{"compound": "reaction Ru(C6H6)(chd)* → Ru(chd)* + C6H6* on Ru(0001) precovered with 7.5 O per nm²", "system": "1.59 nm² cell, chd: 1,3-cyclohexadiene", "method": "optB88-vdW//rev-vdW-DF2", "remark": "the same calculation in rev-vdW-DF2 missed its lab check on clean surfaces' barriers; DFT didn't follow the whole path; the saddle is mainly another motion than the bond's breaking", "activation barrier from the adsorbed reactant [eV]": 1.11}